| formula | space group | theory | result |
|---|---|---|---|
| Ca₄MnN₄ | Pnma | r²SCAN | elastic constant (C44) 52.6 GPa; elastic constant (C55) 37.7 GPa; elastic constant (C66) 43.7 GPa |
| C22H8F14N2O4 | P-1 | r²SCAN+rVV10 | calculated band gap 2.2 eV |
| C₂H₁₂GaN₂O₁₁P₃ | Cc | r²SCAN | r2SCAN gap without the coupling 5.79 eV |
| CuMgF₆ | P312 | r²SCAN | hole mass (in the ab plane) 4.2 m_e; hole mass (along c) 3.4 m_e |
| SrZrN₂ | I4̄2d | r²SCAN | formation energy -1.5 eV/atom |
| RbCdMoF6 | Imma | HSE | calculated least direct gap 3.19 eV |
| La₄MgIn₃ | I4/mmm | r²SCAN | shear modulus 20.4 GPa; Young's modulus 53.4 GPa; Poisson ratio 0.31; density 6.16 g/cm³; hydrostatic bulk modulus 46.6 GPa; universal anisotropy index 3.8 |
| La₂MgZrO | P4/mmm | r²SCAN | interband ε2 (3 eV) 9.1; interband ε2 (5 eV) 3.3 |
| PdSBrCl | P1̄ | r²SCAN+rVV10 | energy above hull 18 meV/atom; cohesive energy 3.00 eV/atom; density 4.49 g/cm³ |
| FeBr2 | C2/m | r²SCAN+U+rVV10 shifted to the HSE06 gap | refractive index at 589 nm (at 9° from c) 2.02; refractive index at 589 nm (nearly perpendicular to the bc plane) 2.09; refractive index at 589 nm (along b) 2.13 |
| TaPd₁₂Sn₃ | P4/mmm | r²SCAN | absorption of a small sphere in water (400 to 700 nm) 12 μm²/μm³; absorption of a small sphere in water (700 to 1350 nm) 2.6 μm²/μm³ |
| La₂Au₄Ga₃Bi | P4̄m2 | r²SCAN | formation energy -0.7 eV/atom |
| Ti₁₃O₂₂ | P1̄ | HSE | calculated band gap 1.4 eV |
| Ba₂BiNbO₆ | C2/m | r²SCAN | elastic constant (C11) 224 GPa; elastic constant (C12) 75.1 GPa; elastic constant (C13) 100 GPa; elastic constant (C22) 209 GPa; elastic constant (C23) 109 GPa; elastic constant (C33) 214 GPa |
| Y₂Ni₂Pt₅Ga | P4/mbm | r²SCAN | mean Bader charge (Y) 1.81 e; mean Bader charge (Ni) -0.03 e; mean Bader charge (Pt) -0.83 e; mean Bader charge (Ga) 0.58 e |
| Mg₇In | I4/mmm | r²SCAN | interband ε2 (3 eV) 3.4; interband ε2 (5 eV) 0.71 |